DFT results

| Compound | Case | Functional | Remark | Segregation energy from the same defect in bulk CoSi2 (negative if bound) [eV] |
|---|---|---|---|---|
| diffusion of the interstitial O along the coincidence interface of Si-terminated CoSi2(111) with two sheets of graphene | 3:7 interface supercell, layers twisted by 10.9°, graphene lattice strained 0.1% and 0.1% | r²SCAN+rVV10 | the same calculation in r2SCAN missed its lab check; an idealized interface | -1.51 |